| Compound | Space group | Case | Theory | Result |
|---|---|---|---|---|
| Ir-Cu-Al compound IrCu₃Al₆ | - | thin film exposing the (11-20) face, around 8 angstroms thick, outermost aluminum swapped out for titanium | PBEsol | mean NN distance 2.461 Å; thickness between the outermost atoms 6.566 Å; shortest interatomic distance between a substituted site and the remainder of the film 2.433 Å |
| V-Mo compound V₇Mo₂ | C2/m | (100) surface plane, 17.9 Å thick layer | r2SCAN | mean NN distance 2.540 Å; geometric slab thickness excluding atomic radii 16.30 Å; minimum interatomic distance 2.455 Å |
| molybdenum hemicarbide (Mo₂C) | P-31m | (10-10) surface plane, 9.0 Å thick layer | r2SCAN | mean NN distance 2.058 Å; geometric slab thickness excluding atomic radii 7.598 Å; minimum interatomic distance 2.000 Å |
| Y-Pd-Ga compound Y₂PdGa | P4/mmm | (110) surface plane, 4.9 Å thick layer | r2SCAN | mean NN distance 2.869 Å; geometric slab thickness excluding atomic radii 2.719 Å; minimum interatomic distance 2.808 Å |
| In-Sn compound In₂Sn | C2/m | (100) surface plane, 10.0 Å thick layer | PBEsol | mean NN distance 3.061 Å; geometric slab thickness excluding atomic radii 8.285 Å; minimum interatomic distance 3.000 Å |
| FeSeS (010) surface | P2₁/c | 8.3 Å thick layer | HSE06 | mean NN distance 2.252 Å; geometric slab thickness excluding atomic radii 7.126 Å; minimum interatomic distance 2.211 Å |
| V-Pt-Ni compound V₂PtNi₈ | C2/m | (001) surface plane, 10.8 Å thick layer | PBEsol | mean NN distance 2.419 Å; geometric slab thickness excluding atomic radii 10.12 Å; minimum interatomic distance 2.381 Å |
| AgPbSeF (100) surface | P4/nmm | 4.1 Å thick layer | HSE06 | mean NN distance 2.448 Å; geometric slab thickness excluding atomic radii 1.919 Å; minimum interatomic distance 2.226 Å |
| cadmium zinc tungsten oxide (Cd₂ZnWO₆) | P2₁/c | (010) surface plane, 5.5 Å thick layer | HSE06 | mean NN distance 1.893 Å; geometric slab thickness excluding atomic radii 5.914 Å; minimum interatomic distance 1.729 Å |
| Ti-Fe-Rh compound Ti₄FeRh | P4/mmm | (101) surface plane, 5.7 Å thick layer | r2SCAN | mean NN distance 2.409 Å; geometric slab thickness excluding atomic radii 4.842 Å; minimum interatomic distance 2.231 Å |
| TiNiSi-type MnCoGe (001) surface | - | 14.0 Å thick layer | PBEsol | mean NN distance 2.374 Å; geometric slab thickness excluding atomic radii 12.82 Å; minimum interatomic distance 2.257 Å |
| Ag-In-Bi compound AgInBi | F-43m | (110) surface plane, 4.8 Å thick layer | r2SCAN | mean NN distance 2.877 Å; geometric slab thickness excluding atomic radii 2.595 Å; minimum interatomic distance 2.853 Å |
| LaCO (010) surface | C2/m | 7.9 Å thick layer | r2SCAN | mean NN distance 1.941 Å; geometric slab thickness excluding atomic radii 6.113 Å; minimum interatomic distance 1.252 Å |
| indium(I) tetraiodoindate(III) (InI₂) | Pnna | (001) surface plane, 16.6 Å thick layer | HSE06 | mean NN distance 2.851 Å; geometric slab thickness excluding atomic radii 16.05 Å; minimum interatomic distance 2.726 Å |
| calcium lanthanum silver selenide (CaLaAgSe₃) | P2₁/m | (010) surface plane, 8.3 Å thick layer | HSE06 | mean NN distance 2.712 Å; geometric slab thickness excluding atomic radii 7.046 Å; minimum interatomic distance 2.490 Å |
| CoPTe (001) surface | P2₁/c | 11.5 Å thick layer | PBEsol | mean NN distance 2.251 Å; geometric slab thickness excluding atomic radii 9.726 Å; minimum interatomic distance 2.097 Å |
| TbB6 | Pm-3m | (111) surface, 7.1 Å film | PBEsol | mean NN distance 1.790 Å; geometric slab thickness excluding atomic radii 5.450 Å; minimum interatomic distance 1.610 Å |
| ordered Hf₀.₅Ti₁.₅CN (110) surface | P4mm | 4.4 Å thick layer | r2SCAN | mean NN distance 2.076 Å; geometric slab thickness excluding atomic radii 2.272 Å; minimum interatomic distance 2.000 Å |
| La-Pd-Au-Sn compound LaPdAuSn₂ | P4/nmm | (100) surface plane, 4.6 Å thick layer | r2SCAN | mean NN distance 2.765 Å; geometric slab thickness excluding atomic radii 2.977 Å; minimum interatomic distance 2.684 Å |
| HfTiTe4 | Imma | (110) surface, 5.5 Å film | r2SCAN | mean NN distance 2.688 Å; geometric slab thickness excluding atomic radii 3.494 Å; minimum interatomic distance 2.647 Å |
| Ta-Ni compound TaNi | P4/nmm | (001) surface plane, 11.5 Å thick layer | r2SCAN | mean NN distance 2.533 Å; geometric slab thickness excluding atomic radii 9.523 Å; minimum interatomic distance 2.510 Å |
| LaPdGeP (100) surface | P4/nmm | 6.2 Å thick layer | r2SCAN | mean NN distance 2.462 Å; geometric slab thickness excluding atomic radii 4.563 Å; minimum interatomic distance 2.273 Å |
| Ce-Sn compound CeSn | P6₃/mmc | (10-10) surface plane, 3.8 Å thick layer | r2SCAN | mean NN distance 3.051 Å; geometric slab thickness excluding atomic radii 1.472 Å; minimum interatomic distance 3.051 Å |
| calcium ruthenium phosphide (CaRuP) | - | thin film exposing the (100) face, around 12 Å in thickness, indices relative to the ordered structure's axes, outermost Ca exchanged for Mg | PBEsol | mean NN distance 2.514 Å; thickness between the outermost atoms 10.04 Å; shortest interatomic distance between a substituted site and the remainder of the film 2.795 Å |